Simulation summary

Within r2SCAN meta-GGA, a Zn atom (bonded to 4 O; 3.70 Å from the defect) at interstitial H (charge +1; as a hydroxyl; nearest metals Zn at 2.5 Å, Zn at 2.6 Å, Zn at 2.6 Å, Zn at 2.7 Å and Zn at 2.7 Å) in amorphous In-Zn oxide (In:Zn = 1:1) (remark: not checked against measurements; a learned potential made the glass; the structure isn't a minimum in HSE06; includes a lasting rearrangement of the glass; without the cell's charged background, about 0.2 eV higher per unit of positive charge; with the core hole its sign may differ) is found to have an initial-state Zn 1s core-level shift (CLS) from the mean Zn binding energy in the defect-free film of 0.14 eV and a defect-induced initial-state shift in the Zn 1s binding energy of the same atom of -0.03 eV.

Ta (Im-3m) (tensile loading in the [100] direction, uniaxial stress state) was studied in r2SCAN meta-GGA (remark: this method missed its lab check), where its theoretical tensile strength, taken at the first true-stress peak equals 13.8 GPa and its ideal strength to Young's modulus ratio equals 0.099.

A C atom (bonded to H and 2 C, and to Ru of the surface; one of 6 alike) of intact adsorbed benzene on (2×2)-O_hcp/Ru(0001) at θ_O = 0.25 (0.99 nm⁻² coverage) was studied in r²SCAN on r²SCAN+rVV10 geometries, where its C Bader charge (ground state) equals -0.11 e, its final-state Bader charge of C, including the core-hole charge equals -1.22 e and its Bader electrons gained by the adsorbate upon core-hole creation (overestimates the charge transfer) equals 0.84.

Within LAK, Au₂LaSi₂ (I4/mmm) (r2SCAN-relaxed structure) is found to have a (ρ₀λ)_a, constant mean free path of 18.1 ×10⁻¹⁶ Ω m², a ρλ along the c axis at constant λ of 16.1 ×10⁻¹⁶ Ω m² and a ρ0λ from the directionally averaged conductivity in the constant-mean-free-path approximation of 17.4 ×10⁻¹⁶ Ω m².

The reaction O-H* + Zr(NMe2)4 → O-Zr(NMe2)3* + HNMe2 (Zr(NMe2)4 = tetrakis(dimethylamido)zirconium) at a full inhibitor layer of bis(dimethylamino)dimethylsilane (bound by SiMe2(NMe2)2 + H* → SiC4H12N* + C2H7N; 2.1 per nm²) on amorphous SiO2 with 4.1 OH per nm² (1.45 nm² cell, gas at 10 Pa) was studied in transition-state theory on r²SCAN+rVV10 (remark: not checked against measurements; one patch of a glass that a learned potential made; the slab has a lower form; with estimated vibrations), where its activation energy of the reaction from the adsorbed state, from the local Arrhenius slope at 250 °C equals 0.48 eV, its log₁₀ of the Arrhenius prefactor for the surface reaction starting from the adsorbed state, in s⁻¹, at 250 °C equals 10.0, its lg(k/s⁻¹) for the reaction starting from the adsorbed state, 250 °C equals 5.4, its log10 of the backward rate constant (s⁻¹) at 250 °C equals 3.5 and its lg of the reactive collision probability at the surface at 250 °C equals -7.7.

the gas-phase dissociative electron attachment e⁻ + MoO(Me-amd) → Mo(Me-amd) + O⁻ (Me-amd: N,N'-dimethylacetamidinato) was studied in r²SCAN-D4//ωB97X-D3(BJ) (remark: not checked against measurements), where its thermochemical threshold at 0 K equals 5.75 eV.

the gas-phase dissociative ionization e⁻ + SnMe(NMe2) → Sn(NMe2)⁺ + CH3 + 2 e⁻ was studied in CCSD(T)//ωB97X-D3(BJ) (remark: not checked against measurements), where its thermochemical threshold at 0 K equals 8.76 eV.

The reaction Ru(PhEt)(Et-chd) → Ru(PhEt)* + Et-chd (Ru(PhEt)(Et-chd) = (1-ethyl-1,4-cyclohexadiene)(ethylbenzene)ruthenium) on OH-terminated amorphous TiO₂ (4.1 OH nm⁻²) (1.46 nm² of surface per supercell) was studied in HSE06-D3(BJ)//r²SCAN+rVV10 (remark: r2SCAN+rVV10 missed its lab check on barriers; a higher saddle may lie on the way; a lower path may exist; crowded by its periodic images; its electronic state is in doubt; may be too low, as electrons probably enter the slab's coarsely sampled conduction band; one patch of a glass that a learned potential made), where its energy barrier with respect to the adsorbed state equals 1.53 eV.

The reaction NH2* + nPrCOOH → C4H7O2* + NH3 (nPrCOOH = butanoic acid) on amorphous Si3N4 with 4.3 NH2 and 4.3 NH per nm² (1.16 nm² cell) was studied in rev-vdW-DF2//r²SCAN+rVV10 (remark: r2SCAN+rVV10 missed its lab check on barriers; its edge-sharing tetrahedra may be unusually reactive; one patch of a glass that a learned potential made; the slab has a lower form), where its energy barrier with respect to the adsorbed state equals 0.90 eV and its transition-state level, with the zero of energy at the separated reactants equals -0.13 eV.

Within rev-vdW-DF2, solid Ga(C10H18N3)H2 (C10H18N3 has SMILES CN(C)Cc1ccc(CN(C)C)[n-]1) (molecular crystal, space group P21/c, 4 formula units per primitive cell, hypothetical packing copied from the Al analogue) is found to have a calculated density of 1.349 g/cm^3 and a unique-axis length of 8.860 Å.

Within r²SCAN+rVV10, one Re atom on a free-standing pristine TiS₂ monolayer with the octahedral 1T structure (remark: this method missed its lab check) is found to have a ΔE at the most stable site vs. bulk Re of 2.14 eV and an energy change on moving one Re atom from the bulk to the transition state for crossing the sheet of 3.97 eV.

Within PBE0-D3(BJ)/SMD//B3LYP-D4, the Si-N bond-breaking reaction in wet etching of silicon nitride by aqueous HF plus H₃O⁺ (cluster model Si(NH₂)₃-N(SiH₃)₂) (3 more waters included explicitly, 1 mol dm⁻³ etchant with its components already associated, proceeds associatively) (remark: this method missed its lab check; probably overstates the barrier, as another protonated group would leave first; ωB97M-V's Si-N barriers are far below those from measured etch rates) is found to have a maximum Gibbs energy rise from the reactants or any minimum to a later transition state at 25 °C of 75.9 kJ mol⁻¹ and a log10(k_Eyring/s⁻¹) per bond at 25 °C with 1 mol/L pre-associated etchant of -0.5.

MoCl5 adsorbed on a full inhibitor layer of benzotriazole (bound by benzotriazole + OH* → C6H4N3* + H2O; 3.6 per nm²), less one molecule per cell, on amorphous Al2O3 with 7.2 OH per nm² (1.11 nm² cell) was studied in transition-state theory on optB88-vdW//r²SCAN+rVV10 (remark: not checked against measurements; one patch of a glass that a learned potential made; the slab has a lower form; with estimated vibrations), where its Arrhenius parameter Ea of molecular desorption at 400 °C equals 1.58 eV, its log10 of the molecular desorption rate constant in s⁻¹ at 250 °C equals 3.6, its log10 of the molecular desorption rate constant in s⁻¹ at 400 °C equals 7.0 and its log10 of the molecular desorption rate constant in s⁻¹ at 550 °C equals 9.1.

Within HSE06 on r²SCAN+rVV10 geometries, ZrO₂:Gd,Ti (antipolar Pbca, Gd = 12.5% of cations, Ti = 6.25% of cations, compensating V_O = 3.12% of O sites) (zero stress, one Zr₂₆Gd₄Ti₂O₆₂ special quasirandom structure (SQS)) (remark: not checked against measurements; the polar phase is strongly distorted; 4f levels left out) is found to have a shift of the highest occupied level from its position in the polar Pca2_1 phase, using anion alignment of -0.05 eV and a conduction band edge relative to that of the polar Pca21 phase, with levels aligned at the anions of -0.16 eV.

Within harmonic transition-state theory on optB88-vdW//rev-vdW-DF2, the decomposition of adsorbed SiBr₂I to adsorbed SiBrI and adsorbed Br on the silicon-terminated (10-11) face of hexagonal MoSi₂ (remark: the same calculation in rev-vdW-DF2 missed its lab check on barriers; the surface itself rearranges) is found to have a log10 of the forward rate constant in s⁻¹ at 200 °C of 9.6, a log10 of the forward rate constant in s⁻¹ at 300 °C of 10.2, a log10 of the forward rate constant in s⁻¹ at 400 °C of 10.5 and a base-10 logarithm of the per-site reverse rate constant in s⁻¹ at 300 °C and unit coverages of 3.3.

MoCl5 adsorbed on a full inhibitor layer of trimethoxy(propyl)silane (bound by Si(nPr)(OMe)3 → SiC5H13O2* + CH3O*; 1.3 per nm²), less one molecule per cell, on pristine C54-TiSi₂(001) (1.57 nm² of surface per supercell) was studied in rev-vdW-DF2//r²SCAN+rVV10 (remark: not checked against measurements; the slab has a lower form), where its adsorption energy for molecular (undissociated) adsorption, negative if favourable equals -7.50 eV.